Formula, Space group, Functional, net magnetic moment μ [μB/atom]
silver copper manganese arsenide AgCuMn2As2, "P-4m2, tetragonal", PBE, 1.1